{"formula": "Pt3S", "sg": "Cmcm", "xc": "GGA-PBEsol", "lowest ω_opt(Γ) (< 0 if imaginary) [cm⁻¹]": 32.59}
{"formula": "ordered Ga0.75Al0.25As", "sg": "Pmm2", "xc": "r²SCAN", "lowest ω_opt(Γ) (< 0 if imaginary) [cm⁻¹]": 75.65, "mean phonon thermal conductivity κph at a temperature of 300 K [W/mK]": 34.35, "lattice thermal conductivity (κxx + κyy + κzz)/3 at 300 K with one isotope per element [W/mK]": 34.96}
{"formula": "TaPt2", "sg": "Cmcm", "case": "+1.5% shear strain between [001] and [100]", "xc": "GGA-PBEsol", "lowest ω_opt(Γ) (< 0 if imaginary) [cm⁻¹]": 60.93}
{"formula": "NiP3Si2", "sg": "Imm2", "xc": "GGA-PBEsol", "lowest ω_opt(Γ) (< 0 if imaginary) [cm⁻¹]": 130.9}
{"formula": "BiCdF6Li", "sg": "P3", "xc": "r²SCAN", "lowest ω_opt(Γ) (< 0 if imaginary) [cm⁻¹]": 65.69, "mean high-frequency relative permittivity": 2.949, "long-wavelength index of refraction (isotropic average)": 1.717, "extraordinary minus ordinary refractive index": 0.045}
{"formula": "PtPdSi4", "sg": "P4/mmm", "xc": "HSE", "lowest ω_opt(Γ) (< 0 if imaginary) [cm⁻¹]": 72.94}
{"formula": "Cd2S3SeSn2", "sg": "Cm", "xc": "SevenNet-l3i5 (machine-learned potential)", "lowest ω_opt(Γ) (< 0 if imaginary) [cm⁻¹]": 18.94}
{"formula": "TiHfCAs", "sg": "P-6m2", "xc": "PET-OMat-S (machine-learned potential)", "lowest ω_opt(Γ) (< 0 if imaginary) [cm⁻¹]": 87.06}